| formula | space group | system | theory | RMS displacement of Se along one axis at 298 K (r2SCAN) [Å] |
|---|---|---|---|---|
| La4As3Se | Cmmm | element: Se | r2SCAN, harmonic | 0.087 |